Simulation summary

Li2F (P-3m1), B at the F position, 1 in every 9 substituted
functional: PBE+D3(BJ)
near-Fermi-level density of states (DOS, window half-width ≈ 0.4 eV): 0.153 states/eV per atom

Tl2AlInSe4 (I-42m)
functional: rev-vdW-DF2
average volume per atom: 27.8 Å³/atom

FeNiB2 (Pmn2_1)
functional: SevenNet-0 (machine-learned potential)
average volume per atom: 8.0 Å³/atom

Mg4ZnS5 (C2/m)
functional: PET-MAD-S 1.6 (machine-learned potential)
average volume per atom: 17.4 Å³/atom